Computed values

With PET-MAD-S 1.6 (machine-learned potential), we obtain for Ti2MoPtSi4 [Pm, no. 6] a formation energy per atom of -0.5 eV/atom.
Calculations on HfPtS2Se2 [P2/m, no. 10] with r2SCAN+D3(BJ)-ATM yield a formation energy per atom of -1.0 eV/atom.
Calculations on SrTi2HfO6 [P4/mmm, no. 123] with r2SCAN yield a formation energy per atom of -3.0 eV/atom.
With PBE, we obtain for HfMoN [P3m1] (remark: doubtful: it includes the strain energy of another functional's geometry) a formation energy per atom of -0.9 eV/atom.
Calculations on PdCo [P-6m2, no. 187] with PBE yield a formation energy per atom of 0.1 eV/atom.
Calculations on Tb3Fe4Si4 [Immm, no. 71] with PBE yield a formation energy per atom of -0.5 eV/atom.
With LDA, we obtain for Cs4V2S5 [Cm, no. 8] (remark: doubtful: it includes the strain energy of another functional's geometry) a formation energy per atom of -0.9 eV/atom.
Calculations on LiCuClBr [R3m, no. 160] with PET-MAD-S 1.6 (machine-learned potential) yield a formation energy per atom of -1.2 eV/atom.
With r2SCAN, we obtain for Mg3P2 [Pn-3m] a formation energy per atom of -0.6 eV/atom. When Mg3P2 (Ia-3) is measured, the formation enthalpy is -464.6 kJ/mol (298 K, relative to white phosphorus).
With PET-OMat-S (machine-learned potential), we obtain for Cr2Nb3N5 [P-6m2, no. 187] a formation energy per atom of -0.8 eV/atom.
With WC, we obtain for Zn3SiSe [P3m1, no. 156] (remark: doubtful: it includes the strain energy of another functional's geometry) a formation energy per atom of 0.1 eV/atom.
With SCAN, we obtain for Ba2RuPbO6 [P4/mmm, no. 123] (remark: doubtful: it includes the strain energy of another functional's geometry) a formation energy per atom of -2.0 eV/atom.
Calculations on cubic PbHfO3 [Pm-3m] (started as Pmmm) with LDA yield a formation energy per atom of -2.9 eV/atom.
Calculations on ordered AlAs0.5Sb0.5 [P-4m2, no. 115] with PBE+D3(BJ) yield a formation energy per atom of -0.2 eV/atom.
Calculations on InGaPSb [I-4m2, no. 119] with SCAN (remark: doubtful: it includes the strain energy of another functional's geometry) yield a formation energy per atom of -0.2 eV/atom.
With WC, we obtain for IrCoSi2 [Pmn21, no. 31] (remark: doubtful: it includes the strain energy of another functional's geometry) a formation energy per atom of -0.6 eV/atom.